Computed values

At the r²SCAN ΔSCF on r²SCAN+rVV10 geometries level, a C atom (in C4H10NSi; bonded to 2 H, N and C; one of 2 alike) of reacted SiH3(NEt2) (split into C4H10NSi (on Ru) and 3 × H (on Ru)) on adsorbate-free Ru (0001) facet (coverage 0.99 × 10¹⁴ cm⁻²) (remark: not checked against measurements; other products may be lower) shows a core-level C 1s binding-energy shift (relative to C bonded to 2 H, N and C in gaseous SiH3(NEt2), after adding the adsorbate-free surface's work function) of -0.97 eV, an initial-state part of the C 1s shift (relative to C bonded to 2 H, N and C in gaseous SiH3(NEt2), after adding the adsorbate-free surface's work function) of 1.42 eV and a final-state (screening) part of the C 1s shift (relative to C bonded to 2 H, N and C in gaseous SiH3(NEt2), after adding the adsorbate-free surface's work function) of -2.39 eV. According to B2GP-PLYP-D3(BJ)//ωB97X-D3(BJ), the dissociative attachment process e + S(O)H → H⁻ + SO in the gas phase (remark: not checked against measurements) has a thermochemical threshold energy at 0 K of 1.83 eV. At the r²SCAN-D4//ωB97X-D3(BJ) level, gaseous BaI (name: barium monoiodide) (remark: not checked against measurements; probably a little low, as the bonds to iodine come out too short) shows an anion vertical detachment energy of 0.85 eV. According to LAK on r²SCAN geometries, a Ga atom (bonded to 4 O; 2.54 Å from the defect) at an O vacancy holding two H (charge +2; as one H on metal and a hydroxyl; the missing O was bonded to 3 Ga; nearest metals Ga at 1.8 Å, Ga at 1.9 Å, Ga at 2.4 Å, Ga at 3.1 Å and Ga at 3.5 Å) in amorphous Ga2O3 (remark: such values missed their lab check; a learned potential made the glass) has a quadrupole coupling C_Q of ⁷¹Ga of 8.0 MHz.